First-principles data

Ti3SiC2 (space group P63/mmc), interstitial H, most stable site, H next to 2 Ti and 3 Si; r2SCAN; d_min(H-Ti) 1.98 Å; d_min(H-Si) 2.04 Å; distance from H to the nearest ideal Si lattice site 1.77 Å